First-principles data

When a neutral Al vacancy (site 2 of 2) in rhombohedral Al4C3 [R-3m] (28-atom cell, C-rich) is calculated with PET-OMat-S (machine-learned potential), the defect formation enthalpy ΔH$_f$ is 3.97 eV.
We ran BLYP+D3 on the (100) facet of ordered InSe$_{0.5}$S$_{0.5}$ [Pmn2$_1$, no. 31] (t$_{film}$ = 8.2 Å) and found that its electron affinity (EA) is 4.02 eV.
We ran r2SCAN on a neutral copper vacancy defect (next to 2 Ag, 7 Al and 3 Cu) in Al$_5$Cu$_4$Ag [Cm, no. 8] (relative to the pure elements, supercell of 30 atoms) (remark: doubtful: it includes the strain energy of another functional's geometry) and found that its defect formation enthalpy ΔH$_f$ is 0.81 eV.
When a Cr atom occupying a vanadium lattice site in WVS3Se [#156] (1 in 4) is calculated with r2SCAN+rVV10 (remark: doubtful: it includes the strain energy of another functional's geometry), the substitution energy is 1.18 eV.